Computed values

formula	functional	Rh-I distance in the transition state (breaking bond) [Å]	magnitude of the transition state's imaginary frequency (rigid slab) [cm-1]	net Bader charge on the adsorbate in the transition state [e]	zero-point correction to the forward barrier [eV]
RhI* + * → Rh* + I* on Rh(111), with * a surface site	rev-vdW-DF2	3.40	51	-0.02	0.00